Computed values

Task: estimate the r²SCAN+D3(BJ) result for InSc2N3 (space group C2/m, monoclinic).
Answer: average ε∞ 8.368

Task: estimate the DFT-PBE result for AlGa3N4 (space group Pm, monoclinic).
Answer: average ε∞ 5.563 and long-wavelength index of refraction (isotropic average) 2.358